4H-SiC, vacancy–B defect pair ($\mathrm{Va_{C}}$–$\mathrm{B_{Si}}$), 4H host, complex of charge +1 spanning the C site (4 Si atoms 1.88–1.90 Å away) and the Si site (4 C atoms 1.89–1.90 Å away) by DFT (r2SCAN) (remark: such values missed their lab check) → initial-state C 1s binding-energy shift from the perfect crystal (mean over 3 atoms 2.1 Å from the defect's centre) 0.51 eV, initial-state C 1s binding-energy shift from the perfect crystal (mean over 6 atoms 3.3 Å from the defect's centre) 0.66 eV